Computed values

Compound & Symmetry & System & Method & Remark & Result \\
\hline
adsorbed PCl3 on amorphous HfO2 at an OH coverage of 6.7 groups per nm² & - & molecularly adsorbed at 0.84 per nm² & HSE06-D3//r2SCAN+rVV10 & not checked against measurements; one small patch, and a learned potential made the glass & adsorption energy E_ads (negative = exothermic) -0.97 eV \\
hydroxylated α-Al2O3(0001) surface (15.3 bridging OH nm⁻²) & - & reaction O-H* + O-SiH2(NEt2)* → (O)2SiH2* + HNEt2 (later ligand exchange; following O-H* + SiH2(NEt2)2 → O-SiH2(NEt2)* + HNEt2; the grafted Si is bonded to one O of the surface), slab model with a 1.37 nm² lateral cell & transition-state theory on r2SCAN+rVV10 & this method missed its lab check on barriers; a higher saddle may lie on the way & log10 of the rate coefficient for crossing the barrier, in s⁻¹, at 100 °C 2.6; log10 of the rate coefficient for crossing the barrier, in s⁻¹, at 200 °C 4.6; log10 of the rate coefficient for crossing the barrier, in s⁻¹, at 300 °C 5.9; log10 of the rate coefficient for crossing the barrier, in s⁻¹, at 400 °C 6.8 \\
hexagonal Ti & P63/mmc, No. 194 & randomly placed Al atoms on Ti sites, concentration of 12.0 per 100 host sites, no thermal vibrations, isotropic average & PBEsol + Kubo-Greenwood & not checked against measurements & residual resistivity ρ_0 136 μΩ-cm; ratio of residual resistivity ρ_0 to defect content 11 μΩ cm per % of sites \\
low-density amorphous SiO2 & - & one N2 molecule, bottleneck geometry for a single cell: centre to nearest atom of the empty glass 2.59 Å, ring composition 9 Si and 9 O, shortest guest–glass separation N···O 2.79 Å & r2SCAN+rVV10 & not checked against measurements; the glass is a bond-switching model; one of the path's saddles is unconfirmed, so the barrier may be too low & activation energy for permeation, from the gas phase to the top of the easiest path through the glass -0.04 eV; overall diffusion barrier along the optimal minimum-energy path (MEP) through the glass, referenced to the lowest-energy site 0.20 eV; zero-point energy (ZPE) correction to the energy barrier for permeation 0.03 eV \\
diamond cubic Si & Fd-3m, No. 227 & Bi(Si)–Zn(Si), charge -1, atom: Si with 1 Zn at 2.32 Å and 3 Si at 2.33 to 2.34 Å, 2.3 Å from the defect & HSE06 ΔSCF on r2SCAN geometries & such values missed their lab check; one k-point can split like atoms by about 0.3 eV; the frozen core may make Si's shifts 10 to 20% too large & change in silicon 2p binding energy from its perfect-crystal value -1.00 eV \\
amorphous InGaZnO4 of low density (4.75 g/cm³) & - & O atom (bonded to 2 In, 1 Ga and 1 Zn; 3.61 Å from the defect) at interstitial H (charge -1; as H on metal; nearest metals Ga at 1.7 Å, Zn at 1.8 Å, Ga at 3.1 Å, In at 3.4 Å and In at 3.5 Å) & r2SCAN meta-GGA & not checked against measurements; a learned potential made the glass; usually not the lowest form at this charge; without the cell's charged background, about 0.2 eV higher per unit of positive charge; with the core hole its sign may differ & O 1s XPS binding energy shift (initial-state approximation) referenced to the mean of all O sites in the defect-free film -0.10 eV; change in the atom's initial-state O 1s binding energy on introducing the defect -0.37 eV \\
MeCHO adsorbed on Si0.5Ge0.5(100)-(2×1), with one H on each dimer atom & - & coverage 0.82 per nm², intact & r2SCAN+rVV10 & one random arrangement of the alloy; at best metastable, as a reacted form is lower in r2SCAN+rVV10 & deformation energy of the surface 0.01 eV; molecular deformation energy on adsorption 0.01 eV; adsorbate-surface interaction energy E_int at the adsorbed geometry -0.34 eV; change in nonlocal dispersion energy on adsorption -0.19 eV \\
Ge dangling-bond centre with two Ge and one Si neighbours near the interface of SiO2 and relaxed Si0.25Ge0.75(001) & - & at a depth of 0.5 Å in the Si0.25Ge0.75 from interface 2 & HSE06 hybrid DFT & one site in one model; this method failed its lab check on Si and SiC & (0/-1) charge transition level above the VBM of Si0.25Ge0.75 0.34 eV; E_C − E_t (0/-1, Si0.25Ge0.75) 0.50 eV; Fermi level above the amorphous SiO2 VBM at which charge states 0 and -1 have equal formation energy 4.72 eV; conduction band minimum of amorphous SiO2 minus the (0/-1) charge transition level 2.76 eV \\
initially bare TiN(100), after adsorbing 11.2 H per nm² & - & 0.71 nm² cell & r2SCAN+rVV10 & a rebuilt layer, which a real surface needn't reach & surface work function 2.54 eV; modification-induced work function change, ΔΦ -0.26 eV \\
the gas-phase ion-pair formation e⁻ + Ge(NH2)2 → Ge(NH2)⁺ + NH2⁻ + e⁻ & - & - & PBE0-D3(BJ)//ωB97X-D3(BJ) & not checked against measurements & thermodynamic threshold energy at 0 K 9.85 eV \\
reaction Ir(acac)3* + H* → Ir(acac)2* + Hacac* on Ir(111) & - & Hacac: acetylacetone (enol), acac: acetylacetonate & harmonic transition-state theory on r2SCAN+rVV10//rev-vdW-DF2 & the same calculation in rev-vdW-DF2 missed its lab check on barriers; the barrier may be far too high, as the path may not begin at the reactant's lowest pose; only an estimate, as no saddle converged & log10(k_f/s⁻¹) at 200 °C, per site at unit coverages -0.5; log10(k_f/s⁻¹) at 300 °C, per site at unit coverages 2.0; log10(k_f/s⁻¹) at 400 °C, per site at unit coverages 3.8; lg(k_rev/s⁻¹) at 300 °C, site-normalised, unit coverages -6.1 \\
clean MgO(100) slab & - & O atom (bonded to C, and to Mg of the surface) of intact adsorbed HCOOH, surface concentration Γ = 0.71 nm⁻² & r2SCAN+rVV10 & at best metastable, as a reacted form is lower & r(O-C) 1.28 Å; O–Mg bond length to the surface 2.03 Å; height z (z = 0 at the top heavy atom of the adsorbate-free surface) 2.0 Å \\
dissociation of GeF3Br into GeF3 and Br in the gas phase & - & - & B2GP-PLYP-D3(BJ)//ωB97X-D3(BJ) & not checked against measurements & bond strength (BDE, 0 K) 3.40 eV \\
Nb(CO)3* → Nb(CO)2* + CO* on Si-terminated NbSi2(10-12) & - & - & r2SCAN+rVV10//rev-vdW-DF2 & this method puts whole depositions too far uphill & reaction energy relative to isolated adsorbed species, without coadsorbate interactions -0.03 eV \\
orthorhombic ordered Hf0.5Zr0.5O2 & Cmmm, No. 65 & C(Hf) center & HSE06 hybrid DFT & the carriers may be the host's own; a charge may not be stable; the host's gap may be too narrow & transition level ε(+4/0) measured from the VBM 0.91 eV; transition level ε(+4/0) measured down from the CBM 4.41 eV \\
the (11-22)[1-100] symmetric tilt grain boundary in AlB2-type TiB2 & - & - & r2SCAN meta-GGA & - & minimum B–B separation 1.74 Å; minimum B–Ti separation 2.28 Å; minimum Ti–Ti separation 2.66 Å \\